First-principles data

Calculations on the gas-phase dissociative ionization e⁻ + Cu(acac)(PF3) → Cu(PF3) + acac⁺ (rearranged) + 2 e⁻ (acac: acetylacetonato) with ωB97M-V//ωB97X-D3(BJ) (remark: not checked against measurements) yield a 0 K thermochemical threshold energy of 12.76 eV.

With B2GP-PLYP-D3(BJ)//ωB97X-D3(BJ), we obtain for the gas-phase dissociative ionization e⁻ + GeH2(NHMe2) → GeH(NHMe2)⁺ + H + 2 e⁻ (remark: not checked against measurements) a 0 K thermochemical threshold energy of 8.95 eV.

Calculations on the electron-induced ion-pair dissociation of gaseous Mo(C2H4)(CO)5 into CO⁺ and Mo(C2H4)(CO)4⁻ with B2GP-PLYP-D3(BJ)//ωB97X-D3(BJ) (remark: not checked against measurements) yield a 0 K thermochemical threshold energy of 13.92 eV.

With PBE0-D3(BJ)//ωB97X-D3(BJ), we obtain for the gas-phase ion-pair formation e⁻ + ZnH(tBu) → ZnH⁻ + tBu⁺ + e⁻ (remark: not checked against measurements) a 0 K thermochemical threshold energy of 8.32 eV.